The (100) facet of tetragonal ordered W$_{0.5}$Mo$_{0.5}$ [P4/nmm, #129] (8.9 Å film) was studied in PBEsol (remark: doubtful), where its average DOS within approximately ±0.2 eV of the Fermi level equals 0.843 states/eV per atom. Al$_{\mathrm{Zn}}$ in orthorhombic Mg5 Zn1 [Pmmm, #47] (1 in 12) was studied in r2SCAN, where its average DOS within approximately ±0.4 eV of the Fermi level equals 0.363 states/eV per atom.